## Hf$_{2}$N$_{2}$O in P$\bar{3}$m1
TPSS results
hole mass (harmonic mean over directions): 0.306 m_e

## SnSi3O8 in P2/m, -1.5% uniaxial strain along [001]
r2SCAN results
hole mass (harmonic mean over directions): 1.312 m_e
energy relative to the unstrained cell: 1.854 meV/atom
uniaxial stress, positive in tension: -4.259 GPa

## Li$_{4}$Tl$_{3}$NaS$_{4}$ in P$\bar{4}$3m
LDA results
hole mass (harmonic mean over directions): 0.657 m_e

## GaScO3 in C2/m
LDA results
hole mass (harmonic mean over directions): 1.926 m_e

## Zr$_{3}$GeO$_{8}$ in Cmmm
PBE results
hole mass (harmonic mean over directions): 2.032 m_e

## Al2PAs in R3m
SCAN results
hole mass (harmonic mean over directions): 0.296 m_e

## GeF$_{2}$ in P2$_{1}$2$_{1}$2$_{1}$
PBE results
hole mass (harmonic mean over directions): 2.403 m_e

## Al$_{2}$InSc$_{2}$N$_{5}$ in I4/mmm
optB88-vdW results
hole mass (harmonic mean over directions): 0.343 m_e